Calculated properties

Ru2PtAg(11-20) surface (space group R3m), film thickness 4.1 Å by DFT-r2SCAN => vacuum work function 4.58 eV
Mg3Y3PdCu2(10-10) surface (space group P-62m), film thickness 12.8 Å by v2-sregTM => vacuum work function 3.22 eV
La6Te3SeS2 (space group C2/m), (010) surface, 6.4 Å film by DFT-r2SCAN => vacuum work function 2.43 eV
Ba3Pd2Ge4, (110) film, about 8 Å thick (on the ordered crystal's own axes), with Ni for the outermost Pd by BEEF-vdW => vacuum work function 3.30 eV
GaSn2Sb(110) surface (space group I-42d), film thickness 9.0 Å by optB88-vdW => vacuum work function 4.26 eV
PtPd4Cu4(001) surface (space group I4/mmm), film thickness 7.4 Å by DFT-r2SCAN => vacuum work function 4.94 eV
LaBi2Sb2(100) surface (space group Cmcm), film thickness 9.0 Å by DFT-HSE06 => vacuum work function 3.84 eV
NiCu2Al (space group I-4m2), (100) surface, 3.6 Å film by DFT (LDA) => vacuum work function 4.51 eV